{"formula": "H2 adsorbed on Ru(0001) precovered with 1.3 (Cp) per nm²", "case": "1.59 nm² cell", "xc": "r2SCAN+rVV10//rev-vdW-DF2", "remark": "the same calculation in rev-vdW-DF2 missed its lab check on clean surfaces; it may split as it lands; the clean surface's cell may differ in width", "change in adsorption energy from the clean surface (positive if weaker) [eV]": 0.04}
{"formula": "SiCl adsorbed on Mo(110) precovered with 16.9 Si per nm²", "case": "1.12 nm² cell", "xc": "r2SCAN+rVV10//rev-vdW-DF2", "remark": "the same calculation in rev-vdW-DF2 missed its lab check on clean surfaces; the surface itself rearranges; an adsorbed state may be short-lived", "change in adsorption energy from the clean surface (positive if weaker) [eV]": 1.62}